formula & symmetry & method & hole mass (along c) [m_e] & hole mass (along a) [m_e] & hole mass (along b) [m_e] \\
\hline
orthorhombic CrCmO$_{3}$ & Pnma & r2SCAN+U & 5.4 & 7.3 & 7.4 \\